* La3Pt8Zn (space group Cm), neutral Pt-on-La antisite (next to 1 La, 12 Pt and 3 Zn), 36-atom cell, from the pure elements: PET-OMAD-S (machine-learned potential) formation energy 3.15 eV
* Rb2Ag2ZrSe2Te2 (space group C2), Cs substitutional on Rb, 1/8 substitution: r2SCAN substitution energy E_sub -0.13 eV
* Ir2Pt6GeSi7 (space group Pm): HISS average DOS within approximately ±0.4 eV of the Fermi level 0.147 states/eV per atom
* CsSrBr3 (space group R-3), (10-11) surface, 13.4 Å film: HSE06 calculated bandgap energy 5.18 eV
* KN3 (space group R-3m), (10-10) surface, 10.7 Å film: LAK (remark: doubtful: it includes the strain energy of another functional's geometry) specific surface energy 0.37 J/m2
* intermetallic MgLaCuGa2 (space group I-4m2): SG4 (remark: doubtful: it includes the strain energy of another functional's geometry) formation energy per atom -0.42 eV/atom
* magnesium nickel oxide (MgNi2O4) (space group Cmcm), Sn substitutional on Ni, 1/12 substitution: HSEsol total spin moment m_s of the cell 12 μ_B, maximum atom-resolved spin moment 1.578 μ_B
* intermetallic LaPd6Cu6 (space group C2/m): r2SCAN average DOS within approximately ±0.4 eV of the Fermi level 0.307 states/eV per atom
* Pd6BBi2 (space group Fm-3m): PET-OMAD-S (machine-learned potential) incompressibility 136 GPa
* TiRu2Pt2Al3 (space group P4mm): PET-OMat-S (machine-learned potential) incompressibility 192 GPa
* nickel palladium silicide (NiPdSi2) (space group P4mm): TM average DOS within approximately ±0.4 eV of the Fermi level 0.294 states/eV per atom, enthalpy of mixing ΔH_mix from the Pmmn end members NiSi and PdSi 44.33 meV atom⁻¹
* Cs2SiH6 (space group P-3m1): r2SCAN calculated direct gap E_g,dir 2.859 eV
* strontium rhodium silver antimonide (Sr2Rh3AgSb4) (space group P-4m2), neutral Rh-site vacancy (4-fold site), 30-atom supercell: r2SCAN average DOS within approximately ±0.4 eV of the Fermi level 0.499 states/eV per atom
* scandium tungsten carbide (Sc2W2C3) (space group P-1), Ta substitutional on W, 1/10 substitution: HSE06 average DOS within approximately ±0.4 eV of the Fermi level 0.236 states/eV per atom
* Zr4CO (space group P2/m): HSE06 mean atomic volume 16.5 A^3/atom
* Na4MoN2O2 (space group P-1), F substitutional on O (4-fold site), 1/8 substitution: PBE0 calculated max. energy gap near E_F 2.332 eV, calculated gap between the highest occupied and lowest unoccupied levels 2.332 eV, total spin moment m_s of the cell 1 μ_B
* intermetallic RuIr4Co3 (space group P4/mmm), (110) facet, 9.3 Å thick film: r2SCAN+rVV10 (remark: doubtful) average DOS within approximately ±0.2 eV of the Fermi level 0.970 states/eV per atom, spin polarisation of the electronic states near the Fermi level -23.74 %, maximum atom-resolved spin moment 2.204 μ_B
* Cs2OsO2Cl4 (space group I4/mmm), (100) facet, 10.8 Å thick film: MACE-MPA-0 (machine-learned potential) specific surface energy 0.10 J/m2
* potassium silver fluoride (KAgF4) (space group I4/mcm), Cd substitutional on Ag, 1/4 substitution: DD-RSH-CAM calculated gap between the highest occupied and lowest unoccupied levels 5.233 eV, total spin moment m_s of the cell 1 μ_B, maximum atom-resolved spin moment 0.221 μ_B
* intermetallic MgAg2In (space group Fm-3m): OFR2 average DOS within approximately ±0.4 eV of the Fermi level 0.241 states/eV per atom
* ordered K0.5Na0.5C (space group Pnma), (010) facet, 13.6 Å thick film: r2SCAN E_vac − E_VBM 4.86 eV
* perovskite YGaO3: MACE-MPA-0+D3(BJ) (machine-learned potential) Voigt–Reuss–Hill shear modulus 86.34 GPa, Hill Young's modulus E_H 224.7 GPa, isotropic Poisson ratio (VRH) 0.301, longitudinal wave velocity of the polycrystalline aggregate 7.028 km s⁻¹, transverse wave speed c_T in a polycrystalline solid 3.749 km s⁻¹, elastic Debye temperature θ_D 557.8 K
* SiGeC4N8 (space group P-43m): LDA (remark: doubtful: it includes the strain energy of another functional's geometry) formation energy per atom -0.11 eV/atom
* HfZrSe2Te2 (space group C2/m): LDA average DOS within approximately ±0.4 eV of the Fermi level 0.274 states/eV per atom